DFT results

Task: estimate the r2SCAN result for amorphous Ni36Ir28Al20P16 (remark: a learned potential made the glass; this method failed its lab check).
Answer: thermal conductivity at 100 K 1.69 W/(m·K), thermal conductivity at 150 K 2.40 W/(m·K), thermal conductivity at 200 K 3.08 W/(m·K), thermal conductivity at 250 K 3.76 W/(m·K), thermal conductivity at 400 K 5.77 W/(m·K) and thermal conductivity at 500 K 7.12 W/(m·K)

Task: estimate the r2SCAN+rVV10 result for amorphous B$_{0.51}$Si$_{0.49}$O$_{1.06}$N$_{0.46}$ (remark: a learned potential made the glass).
Answer: Cahill-Pohl minimum thermal conductivity at 300 K 1.1 W/(m·K), high-temperature limit of the Cahill-Pohl minimum thermal conductivity 1.4 W/(m·K), longitudinal sound speed c$_L$ 6.29 km s⁻¹ and shear wave speed 3.60 km s⁻¹

Q: What does r2SCAN give for amorphous Fe82B12Ta6 (remark: a learned potential made the glass; this method failed its lab check)?
A: The lattice thermal conductivity at 300 K is 0.85 W/(m·K).

Q: What does r2SCAN+rVV10 give for amorphous B$_{0.45}$N$_{0.4}$H$_{0.15}$ (ρ = 2.411 g/cm³) (remark: a learned potential made the glass)?
A: The phonon heat capacity C$_v$(100 K) in the harmonic approximation is 0.155 kJ/(kg K), the phonon heat capacity C$_v$(150 K) in the harmonic approximation is 0.331 kJ/(kg K), the phonon heat capacity C$_v$(200 K) in the harmonic approximation is 0.527 kJ/(kg K), the phonon heat capacity C$_v$(250 K) in the harmonic approximation is 0.723 kJ/(kg K), the phonon heat capacity C$_v$(300 K) in the harmonic approximation is 0.908 kJ/(kg K) and the phonon heat capacity C$_v$(400 K) in the harmonic approximation is 1.22 kJ/(kg K).

Task: estimate the r2SCAN result for Zr$_{51}$Ca$_{28}$Ti$_{16}$P$_5$ glass (remark: a learned potential made the glass; the alloy has partly unmixed).
Answer: 300 K resistivity by the Kubo-Greenwood (KG) method 205 μΩ-cm

Task: estimate the r2SCAN result for amorphous S$_{62}$As$_{38}$ (remark: a learned potential made the glass).
Answer: ε$_s$ 8.442

Task: estimate the r2SCAN+rVV10 result for amorphous Ta$_2$O$_5$-HfO$_2$-Y$_2$O$_3$ (33.3 mol% Ta$_2$O$_5$ and 18.2 mol% Y$_2$O$_3$, balance HfO$_2$) (remark: a learned potential made the glass).
Answer: phonon heat capacity C$_v$(500 K) in the harmonic approximation 0.359 kJ/(kg K) and phonon heat capacity C$_v$(600 K) in the harmonic approximation 0.371 kJ/(kg K)

Task: estimate the r2SCAN with HSE06's shift result for amorphous Zr$_{0.65}$Ti$_{0.35}$O$_2$ (remark: a learned potential made the glass).
Answer: computed Tauc gap energy E$_T$ 4.282 eV and refractive index at 633 nm 2.263